Calculated properties

gas-phase reaction SiCp(NMe2)3 → Si(NMe2)3 + Cp
functional: a collision-limit estimate on PBE0-D3(BJ)
remark: not checked against measurements
common logarithm of an upper bound on the high-pressure-limit rate constant in s⁻¹ at 200 °C: -12.0
common logarithm of an upper bound on the high-pressure-limit rate constant in s⁻¹ at 300 °C: -6.2
common logarithm of an upper bound on the high-pressure-limit rate constant in s⁻¹ at 400 °C: -2.2

N_i at the Σ3 (111)[1-10] STGB in CsCl-type NiAl, 7.04 solute atoms per nm²
functional: r²SCAN
shortest N–Ni interatomic distance: 1.90 Å
shortest N–Al interatomic distance: 2.03 Å
Bader charge qB of the N impurity: -2.16 e
solute-induced expansion normal to the boundary (relative to the clean boundary): 0.10 Å